DFT results

- intermetallic Y3Ru2Ga9 in Immm, no. 71: r2SCAN meta-GGA unscreened Drude plasma energy 2.41 eV, lowest unscreened intraband plasma energy over electric-field directions 1.69 eV, position of the lowest plasmon resonance 14.89 eV, solar absorptance at zero transmittance 45 %, luminous transmittance of a 10 nm thick film 17 %, width of the hyperbolic region 0.00 eV
- intermetallic Nb2MnRu in P4/mmm, no. 123: r2SCAN meta-GGA unscreened Drude plasma energy 4.52 eV, lowest unscreened intraband plasma energy over electric-field directions 3.73 eV, position of the lowest plasmon resonance 10.73 eV, solar absorptance at zero transmittance 40 %, luminous transmittance of a 10 nm thick film 11 %, width of the hyperbolic region 0.00 eV
- intermetallic TaRh2Zn in I4/mmm, no. 139: r2SCAN meta-GGA unscreened Drude plasma energy 4.98 eV, lowest unscreened intraband plasma energy over electric-field directions 2.52 eV, position of the lowest plasmon resonance 11.25 eV, solar absorptance at zero transmittance 44 %, luminous transmittance of a 10 nm thick film 18 %, width of the hyperbolic region 0.53 eV
- intermetallic In8SnBi2 in Immm, no. 71: r2SCAN meta-GGA unscreened Drude plasma energy 5.54 eV, lowest unscreened intraband plasma energy over electric-field directions 5.01 eV, position of the lowest plasmon resonance 11.48 eV, LSPR quality factor −ε′/ε″ (λ = 633 nm) 1.3, solar absorptance at zero transmittance 18 %, luminous transmittance of a 10 nm thick film 14 %
- Y2Ta2C3 (yttrium tantalum carbide) in C2/m, no. 12: r2SCAN meta-GGA unscreened Drude plasma energy 3.23 eV, lowest unscreened intraband plasma energy over electric-field directions 2.09 eV, position of the lowest plasmon resonance 16.88 eV, solar absorptance at zero transmittance 53 %, luminous transmittance of a 10 nm thick film 35 %, width of the hyperbolic region 0.00 eV
- intermetallic Y2AgSn in Amm2, no. 38: r2SCAN meta-GGA unscreened Drude plasma energy 2.64 eV, lowest unscreened intraband plasma energy over electric-field directions 1.95 eV, position of the lowest plasmon resonance 12.59 eV, LSPR quality factor −ε′/ε″ (λ = 633 nm) 0.06, solar absorptance at zero transmittance 50 %, luminous transmittance of a 10 nm thick film 36 %
- La3Ga in P21/m: r2SCAN meta-GGA unscreened Drude plasma energy 3.11 eV, lowest unscreened intraband plasma energy over electric-field directions 2.57 eV, position of the lowest plasmon resonance 9.82 eV, LSPR quality factor −ε′/ε″ (λ = 633 nm) 0.37, solar absorptance at zero transmittance 33 %, luminous transmittance of a 10 nm thick film 18 %
- intermetallic CaAl3 in P6_3/mmc, no. 194: r2SCAN meta-GGA unscreened Drude plasma energy 4.20 eV, lowest unscreened intraband plasma energy over electric-field directions 4.08 eV, position of the lowest plasmon resonance 13.65 eV, LSPR quality factor −ε′/ε″ (λ = 633 nm) 0.42, solar absorptance at zero transmittance 28 %, luminous transmittance of a 10 nm thick film 17 %
- intermetallic TiRh3Zn2 in Cmmm, no. 65: r2SCAN meta-GGA unscreened Drude plasma energy 3.59 eV, lowest unscreened intraband plasma energy over electric-field directions 3.27 eV, position of the lowest plasmon resonance 13.26 eV, solar absorptance at zero transmittance 45 %, luminous transmittance of a 10 nm thick film 21 %, width of the hyperbolic region 0.00 eV
- Li4Cd2Sn in R-3m: r2SCAN meta-GGA unscreened Drude plasma energy 5.02 eV, lowest unscreened intraband plasma energy over electric-field directions 3.85 eV, position of the lowest plasmon resonance 10.78 eV, LSPR quality factor −ε′/ε″ (λ = 633 nm) 0.58, solar absorptance at zero transmittance 40 %, luminous transmittance of a 10 nm thick film 42 %
- intermetallic Ta3W in Immm, no. 71: r2SCAN meta-GGA unscreened Drude plasma energy 6.84 eV, lowest unscreened intraband plasma energy over electric-field directions 5.70 eV, position of the lowest plasmon resonance 23.28 eV, LSPR quality factor −ε′/ε″ (λ = 633 nm) 0.01, solar absorptance at zero transmittance 36 %, luminous transmittance of a 10 nm thick film 27 %
- MgPd3Ag in C2/c: r2SCAN meta-GGA unscreened Drude plasma energy 5.21 eV, lowest unscreened intraband plasma energy over electric-field directions 4.25 eV, LSPR quality factor −ε′/ε″ (λ = 633 nm) 0.37, solar absorptance at zero transmittance 37 %, luminous transmittance of a 10 nm thick film 29 %, width of the hyperbolic region 0.00 eV
- intermetallic Mg6AuGa2 in P-62m, no. 189: r2SCAN meta-GGA unscreened Drude plasma energy 5.19 eV, lowest unscreened intraband plasma energy over electric-field directions 4.68 eV, position of the lowest plasmon resonance 11.25 eV, LSPR quality factor −ε′/ε″ (λ = 633 nm) 0.97, solar absorptance at zero transmittance 24 %, luminous transmittance of a 10 nm thick film 16 %
- intermetallic YPt6Ga4 in P-6m2, no. 187: r2SCAN meta-GGA unscreened Drude plasma energy 3.82 eV, lowest unscreened intraband plasma energy over electric-field directions 3.70 eV, position of the lowest plasmon resonance 15.52 eV, solar absorptance at zero transmittance 44 %, luminous transmittance of a 10 nm thick film 24 %, width of the hyperbolic region 0.00 eV
- intermetallic BaCaNi in P2_1/m, no. 11: r2SCAN+rVV10 unscreened Drude plasma energy 1.96 eV, lowest unscreened intraband plasma energy over electric-field directions 1.88 eV, position of the lowest plasmon resonance 6.00 eV, LSPR quality factor −ε′/ε″ (λ = 633 nm) 0.36, solar absorptance at zero transmittance 45 %, luminous transmittance of a 10 nm thick film 40 %
- intermetallic ZrNbGa6 in P4/mmm, no. 123: r2SCAN meta-GGA unscreened Drude plasma energy 3.41 eV, lowest unscreened intraband plasma energy over electric-field directions 3.06 eV, position of the lowest plasmon resonance 15.67 eV, solar absorptance at zero transmittance 47 %, luminous transmittance of a 10 nm thick film 15 %, width of the hyperbolic region 0.00 eV